aluminium oxide (space group R$\bar{3}$), germanium atom occupying an aluminum lattice site (site 1 of 3), 25% Ge doping by DFT-PBEsol (remark: doubtful: the moment doesn't fit the electron count, so bands are partly filled on this k-mesh) → total spin magnetic moment of the cell 0.861 Bohr magnetons, largest on-site spin moment 0.301 Bohr magnetons
niobium monoarsenide(110) slab (space group I4$_1$md), thickness t = 6.1 Å by optB88-vdW → electron work function 3.90 eV
germanium monoselenide (space group R3m) by rVV10 → modulus of rigidity (Hill average) 22.24 GPa, E$_{Hill}$ 55.74 GPa, single-crystal elastic constant C11 91.59 GPa, single-crystal elastic constant C12 26.28 GPa, single-crystal elastic constant C13 24.52 GPa, single-crystal elastic constant C33 37.62 GPa
LiPbN (space group P4$_2$/mmc) by vdW-DF-C09 → density of electronic states g(E) within roughly 0.4 eV on either side of the Fermi level 0.249 states/eV per atom
β-tin elemental silicon (space group I4$_1$/amd), bismuth at a substitutional site, 1 in every 32 substituted by DFT-PBEsol → lattice parameter along the a axis 4.784 Å, c-axis lattice parameter 2.745 Å, average of the 6 shortest interatomic distances from the doping site 2.863 Å, ΔV/V (per-atom volumes) 4.457 %
LaTiGe$_2$ (space group Cmcm), neutral germanium vacancy (5-fold site), relative to the pure elements, supercell of 32 atoms by DFT-PBEsol → formation energy 3.18 eV
cubic boron monophosphide, silicon atom occupying a phosphorus lattice site, 1 in every 27 substituted by DFT-PBE (remark: doubtful: the moment doesn't fit the electron count, so bands are partly filled on this k-mesh) → total spin magnetic moment of the cell 0.743 Bohr magnetons, largest on-site spin moment 0.033 Bohr magnetons
hexagonal GaTe (space group P63/mmc), sheet, 4 layers by r²SCAN+D3(BJ) → ionization energy 4.81 eV [measured: GaTe (C2/m): ionisation energy = 4.95 eV]
NbW$_2$MoS$_8$ (space group P$\bar{6}$m2), neutral tungsten interstitial, relative to the pure elements, supercell of 36 atoms by rVV10 (remark: doubtful: the cells may differ in a second way, such as a distortion that only some of them made, so their differences needn't come from the stated change) → formation energy 3.41 eV
CoNiSi$_4$(001) slab (space group C2/m), thickness t = 19.3 Å by DFT-r2SCAN → density of electronic states g(E) within roughly 0.2 eV on either side of the Fermi level 0.269 states/eV per atom
manganese(IV) oxide, (100) film, around 9 angstroms thick, outermost oxygen swapped out for selenium by DFT-PBEsol → net magnetization 1.00 μ_B/atom
wurtzite carborundum, arsenic atom occupying a carbon lattice site, 1 in every 24 substituted by PBE0 → calculated largest E$_g$ near the Fermi energy 2.983 eV, calculated energy separation between the highest filled and lowest empty states 0.000 eV [measured: undoped SiC (2H, P63mc): band gap = 3.2 eV]
MoSeTe (space group P6$_3$mc), sheet, 2-layer stack by DFT-PBE (remark: doubtful) → ionization energy 5.47 eV
Ta$_3$CN$_2$ (space group P$\bar{6}$m2), neutral nitrogen vacancy, relative to the pure elements, supercell of 24 atoms by DFT-PBE → formation energy 3.76 eV
Zn$_5$S$_2$Se$_2$Te(010) slab (space group Imm2), thickness t = 4.0 Å by DFT-r2SCAN → ionization energy 5.39 eV
InAlPAs(11$\bar{2}$0) slab (space group R3m), thickness t = 16.3 Å by HSE06@PBE → CBM depth below vacuum 3.83 eV
Ga$_2$NP(11$\bar{2}$0) slab (space group P3m1), thickness t = 7.0 Å by PW91 → ionization energy 5.37 eV
ZrSnS$_4$ (space group C2/m), sheet, 2-layer stack by DFT (LDA) (remark: doubtful: the gap is so narrow that the bands may be crossed or inverted) → calculated direct gap E$_g$,dir 0.618 eV
ordered Si$_{0.875}$Ge$_{0.125}$ (space group Cm), neutral germanium vacancy, supercell of 32 atoms, under germanium-rich conditions by SCAN (remark: doubtful: it includes the strain energy of another functional's geometry) → formation energy 3.15 eV
Hf$_4$Sn$_2$SiGeO$_{16}$ (space group Pmmm) by AM05 → cell volume per atom 11.4 A^3/atom
MoSSe (space group P$\bar{6}$m2), neutral sulfur vacancy, relative to the pure elements, supercell of 24 atoms by optB88-vdW (remark: doubtful: it includes the strain energy of another functional's geometry) → formation energy 3.48 eV
Al$_4$Te$_2$SeS (space group P3m1), neutral aluminum vacancy (site 1 of 4), relative to the pure elements, supercell of 32 atoms by MACE-MPA-0 (machine-learned potential) (remark: doubtful: it includes the strain energy of another functional's geometry) → formation energy 1.40 eV
Si5C3 (space group P-43m), In substituting for Si (next to 4 Si), 1 in 20 by LAK (remark: doubtful: the moment doesn't fit the electron count, so bands are partly filled on this k-mesh) → total spin magnetic moment of the cell 0.852 Bohr magnetons, largest on-site spin moment 0.177 Bohr magnetons
HfZrGe$_2$O$_8$ (space group I$\bar{4}$m2) by SevenNet-l3i5 (machine-learned potential) → single-crystal elastic constant C44 79.90 GPa, highest Γ-point phonon frequency of the simulation cell 855.8 1/cm, Poisson's ratio (Hill) 0.314, aggregate compressional wave velocity V$_P$ 7.017 km s⁻¹, isotropic aggregate V$_S$ 3.651 km s⁻¹, θ$_D$ from elastic constants 531.3 K